Calculated properties

Formula	Symmetry	System	Method	Calculated widest gap near the Fermi level [eV]	Calculated gap between filled and empty levels [eV]
tetragonal InAgMg2Se4	I-42m, no. 121	Au incorporated on the Mg sublattice, 25% Au	DFT (LDA)	0.339	0.000